Computed values

Task: estimate the WC result for SnSi$_2$CGe$_2$(100) in Imm2, #44 (film 5.8 angstroms in thickness) (remark: doubtful: it includes the strain energy of another functional's geometry).
Answer: surface energy 1.19 J/m2

Task: estimate the WC result for hexagonal close-packed aluminum(10$\bar{1}$0) (film 7.4 angstroms in thickness) (remark: doubtful: it includes the strain energy of another functional's geometry).
Answer: surface energy 0.92 J/m2
In experiments on Al (Fm-3m), the mean surface energy is 1.1 J/m² (300 K, approximate).

Q: What does PBE give for the (10-10) surface of wurtzite AlN in P63mc (10.8 Å film)?
A: The surface energy is 2.13 J/m2.

Q: What does LDA give for GeSiO$_4$(100) in Pmn2$_1$, #31 (film 4.2 angstroms in thickness) (remark: doubtful: it includes the strain energy of another functional's geometry)?
A: The surface energy is 2.73 J/m2.

Task: estimate the PBEsol result for ZnAl$_2$(10$\bar{1}$0) in P$\bar{3}$m1, #164 (film 7.3 angstroms in thickness).
Answer: surface energy 1.00 J/m2

Task: estimate the PET-OMAD-S (machine-learned potential) result for the (100) surface of SbVTe4 in Pmn21 (5.4 Å film).
Answer: surface energy 0.27 J/m2

Q: What does LDA give for SrGaAl$_2$As(11$\bar{2}$0) in P3m1, #156 (film 4.2 angstroms in thickness) (remark: doubtful: it includes the strain energy of another functional's geometry)?
A: The surface energy is 0.78 J/m2.

Task: estimate the PET-MAD-S 1.6 (machine-learned potential) result for antifluorite lithium sulfide(110) (film 8.1 angstroms in thickness).
Answer: surface energy 0.60 J/m2